Computed values

## GeBi2Te4 (space group R-3m), Ag on the Bi site, sublattice concentration 1/8
r2SCAN+rVV10 results
ΔE_sub: 1.31 eV

## MgRh2In (space group Fm-3m), Ag on the Rh site, sublattice concentration 1/16
PET-OMAD-S (machine-learned potential) results
ΔE_sub: 0.56 eV

## Ga2Te5 (space group I4/m), Na substituting for Te (4-fold site), 1 in 20
PET-OMat-S (machine-learned potential) results
ΔE_sub: -1.19 eV

## In3Al5P6As2 (space group Pm), Hf on the In site (site 2 of 3), sublattice concentration 1/6
r²SCAN results
ΔE_sub: 0.42 eV

## Sc2SbO2 (space group I4/mmm), Bi on the Sb site, sublattice concentration 1/5
GGA-PBEsol results
ΔE_sub: 0.12 eV

## BaAu3Si (space group I4mm), Li on the Au site (9-fold site), sublattice concentration 1/15
optB88-vdW results
remark: doubtful: it includes the strain energy of another functional's geometry
ΔE_sub: 0.24 eV

## δ-Al3Ni2 (space group P-3m1), As on the Ni site, sublattice concentration 1/18
N12 results
ΔE_sub: 2.00 eV

## Zr2CuAl5 (space group Pbam), Ta on the Zr site, sublattice concentration 1/8
HSE results
ΔE_sub: 1.08 eV

## TiPt12Sn3 (space group P4/mmm), Zn on the Sn site (site 1 of 2), sublattice concentration 1/6
BEEF-vdW results
remark: doubtful: it includes the strain energy of another functional's geometry
ΔE_sub: -0.04 eV

## silver metavanadate (AgVO3) (space group P1), Zn on the Ag site (site 2 of 4), sublattice concentration 1/8
vdW-DF-cx results
remark: doubtful: it includes the strain energy of another functional's geometry
ΔE_sub: -1.14 eV

## lithium monophosphide (LiP) (space group P21/c), Mg on the Li site (9-fold site), sublattice concentration 1/32
GGA-PBEsol results
ΔE_sub: 1.07 eV

## MgCd3Hg4Te8 (space group Pm), Zn on the Hg site (site 1 of 4), sublattice concentration 1/8
GGA-PBEsol results
ΔE_sub: -0.45 eV

## barium indate (Ba2In2O5) (space group Ima2), Ge on the In site (6-fold site), sublattice concentration 1/8
BLYP results
remark: doubtful: it includes the strain energy of another functional's geometry
ΔE_sub: 1.28 eV

## Ti5Ge3 (space group P63/mcm), Cu on the Ti site (15-fold site), sublattice concentration 1/20
SevenNet-l3i5 (machine-learned potential) results
ΔE_sub: 1.54 eV

## Ta3W3B4 (space group Cm), Cl on the B site (site 1 of 3), sublattice concentration 1/12
r²SCAN results
ΔE_sub: 5.76 eV

## Ca2BeN2 (space group I4/mmm), O on the N site, sublattice concentration 1/10
AM05 results
remark: doubtful: it includes the strain energy of another functional's geometry
ΔE_sub: -2.57 eV

## V3MnIr4 (space group Cmmm), Ag substituting for Ir (site 2 of 2), 1 in 16
GGA-PBEsol results
remark: doubtful
ΔE_sub: 1.98 eV

## BaBi2F12 (space group P-1), Cl on the F site (site 4 of 6), sublattice concentration 1/24
SCAN+rVV10 results
remark: doubtful: it includes the strain energy of another functional's geometry
ΔE_sub: 1.73 eV

## CaCu3S3 (space group R-3), Sr substituting for Ca, 1 in 8
HSE results
ΔE_sub: 0.08 eV

## ordered Mg0.75Cd0.25S (space group P-43m), Tl on the Cd site, sublattice concentration 1/8
r²SCAN results
ΔE_sub: 1.84 eV

## Zr3Nb2Ge3 (space group P63/mcm), Sn substituting for Ge, 1 in 12
r2SCAN+SOC results
remark: doubtful: it includes the strain energy of another functional's geometry
ΔE_sub: 1.04 eV

## layered lithium niobite, Re on the Li site, sublattice concentration 1/8
GGA-PBEsol results
ΔE_sub: 9.13 eV

## 1T-titanium diselenide, Si on the Ti site, sublattice concentration 1/9
SOGGA results
remark: doubtful: it includes the strain energy of another functional's geometry
ΔE_sub: 2.64 eV

## α-PbO2-type germanium dioxide (space group Pbcn), Be on the Ge site, sublattice concentration 1/16
r²SCAN results
ΔE_sub: 2.93 eV

## Ga5AlN6 (space group Pmm2), Ge substituting for Ga (site 1 of 3), 1 in 20
GGA-PBEsol results
ΔE_sub: 1.94 eV

## ZrTi2NiSi4 (space group Pm), W on the Zr site, sublattice concentration 1/4
r2SCAN+rVV10 results
ΔE_sub: 1.76 eV

## LuAlNb2O8 (space group P1), Hf on the Nb site (6-fold site), sublattice concentration 1/6
GGA-PBEsol results
remark: doubtful: it relaxed to a cell whose proportions differ from the given one's by over 8%
ΔE_sub: 0.57 eV

## Mg2LaPt2 (space group I4/mmm), Co substituting for Pt, 1 in 10
LDA results
remark: doubtful: it includes the strain energy of another functional's geometry
ΔE_sub: 2.38 eV

## Rb3MgH5 (space group I4/mcm), Au on the Mg site, sublattice concentration 1/4
HSE results
remark: doubtful: it includes the strain energy of another functional's geometry
ΔE_sub: 1.11 eV

## In3Ga3AlP7 (space group R3m), Cd on the In site (site 3 of 3), sublattice concentration 1/9
r2SCAN+D4 results
ΔE_sub: 1.15 eV

## HfRh3Ge2 (space group P63/mmc), Ta on the Hf site, sublattice concentration 1/6
MS-PBEl results
remark: doubtful: it includes the strain energy of another functional's geometry
ΔE_sub: 1.57 eV

## Tl2Pt2O7 pyrochlore, Ga on the Tl site, sublattice concentration 1/8
TM results
remark: doubtful: it includes the strain energy of another functional's geometry
ΔE_sub: -1.72 eV